ordered GaP0.5As0.5 (space group Pm, No. 6), +2.4% equibiaxial strain in (010) by GGA-PBE (remark: doubtful: the gap is so narrow that the bands may be inverted) -> electron band mass 0.03 m0
Pt4B3 (space group C2/c, No. 15), constrained to the Ni4B3 lattice by GGA-PBEsol -> near-Fermi-level density of states (DOS, window half-width ≈ 0.4 eV) 0.215 states/eV per atom
ordered In0.25Al0.5Ga0.25P0.25As0.75 (space group Pm, No. 6), +0.5% equibiaxial strain in (001) by GGA-PBEsol -> electron band mass 0.09 m0
Al2SnO5 (space group P-1, No. 2), -1.6% equibiaxial strain in (001) by GGA-PBE -> cell parameter a 5.737 Å, lattice parameter b 7.445 Å, cell length c 8.586 Å, ρ_calc 4.860 g cm⁻³, mean NN distance 1.896 Å, d_min(O–first shell) 1.875 Å
ordered CdSn0.5Si0.5O3 (space group R3, No. 146), constrained to the Mg2SnSiO6 lattice by r²SCAN -> electron band mass 0.31 m0
ordered PtS0.75SeTe0.25 (space group Cm, No. 8) by PBE+D3(BJ) -> volume 20.4 Å³ per atom
ordered BaZr0.5Ti0.5O3 (space group P4/mmm, No. 123), relaxed from P4mm by GGA-PBEsol -> volume 13.7 Å³ per atom
TiGeSi (space group C2/c, No. 15), -1.6% equibiaxial strain in (001) by BLYP -> volume 15.9 Å³ per atom
CrMoC2 (space group R-3m, No. 166), under biaxial strain of +2% in the (0001) plane, other dimensions fixed by GGA-PBE -> total magnetic moment per atom 0.44 μB per atom
ZnBi (space group Pbca, No. 61), +1.5% equibiaxial strain in (001) by GGA-PBEsol -> first-shell Bi bond distance (max.) 3.023 Å, (001) out-of-plane strain -1.395 %
WMo5N6 (space group C2/m, No. 12), +1% uniaxial strain parallel to [010] by PET-OMAD-S (machine-learned potential) -> strain energy 1.056 meV per atom, uniaxial stress (+ tensile, − compressive) 3.489 GPa
PbSi2N4 (space group Pm, No. 6) by PBE0@PBE -> calculated direct band gap 2.628 eV
TaNbAs2 (space group Imm2), +2.4% biaxial strain in the (100) plane by LAK -> volume 18.6 Å³ per atom
TiSi2C3 (space group Imm2, No. 44) by r2SCAN+rVV10 -> calculated electronic band gap 0.00 eV
ordered In0.5GaAl0.5O3 (space group R3, No. 146), +1% equibiaxial strain in (0001) by HSE06@PBE -> calculated electronic band gap 3.84 eV
TaV3Si3Ge (space group Pmm2, No. 25) by PET-MAD-S 1.6 (machine-learned potential) -> softest optical mode frequency at q = 0 (negative if unstable) -130.1 cm^-1